First-principles data

[r2SCAN+rVV10] hydroxyl-terminated MgO(111) (bridging OH, 13.1 nm⁻²), gain peak (mostly the O-H stretch of OH bonded to three Mg) in the infrared difference spectrum (after less before, reacting groups only, field normal to the surface, 20 cm-1 line width) of the step O-H* + Hf(NMe2)4 → O-Hf(NMe2)3* + HNMe2, cell area 0.9 nm² (remark: not checked against measurements; the product may have lower forms): infrared intensity gained (per cell, as that of one line of the same height) = 6.0 km/mol